First-principles data

Within r2SCAN meta-GGA, MgZn2Al in Cmcm is found to have a formation energy from the elements of -0.03 eV/atom.
Within r2SCAN+rVV10, RbAg2PSe3S in Cm is found to have an occupation n_4p per Rb atom of 6.0, a VBM-referenced center of mass of the occupied Rb 4p partial DOS of -10.94 eV, an occupation n_4d per Ag atom of 9.9, a VBM-referenced center of mass of the occupied Ag 4d partial DOS of -3.78 eV, an occupation n_3p per P atom of 2.9 and an occupation n_4p per Se atom of 4.7.
Ca3Ni2Si4 in C2/m was studied in r2SCAN meta-GGA, where its worst-axis resistivity scaling figure of merit ρ0 × λ equals 104 ×10⁻¹⁶ Ω m².
Ba₃AgFe₂O₉ in P3̄m1 was studied in r2SCAN+U, where its mean Ag Bader volume equals 11.8 Å^3, its mean Ba Bader volume equals 20.5 Å^3, its mean Fe Bader volume equals 7.0 Å^3 and its mean O Bader volume equals 11.9 Å^3.
La₂Ir₄Sn₃Ge in P4̄m2 was studied in r2SCAN meta-GGA, where its calculated band gap with SOC equals 0.00 eV.
Y₃Pt₃Ga₈ in C2/m was studied in r2SCAN meta-GGA, where its Drude plasma energy ħΩ_p equals 3.28 eV, its RMS Fermi velocity equals 4.94 ×10⁵ m/s, its electrical resistivity times electron MFP equals 24.4 ×10⁻¹⁶ Ω m², its minimum plasma frequency equals 2.33 eV, its maximum plasma energy ħω_p equals 4.41 eV and its ρλ along the most favorable axis equals 14.2 ×10⁻¹⁶ Ω m².
BaRuAgP in P4/nmm was studied in r2SCAN meta-GGA, where its formation energy from the elements equals -0.73 eV/atom.
Ca₂IrZn₃Ge₄ in P4̄m2 was studied in r2SCAN meta-GGA, where its formation energy from the elements equals -0.39 eV/atom.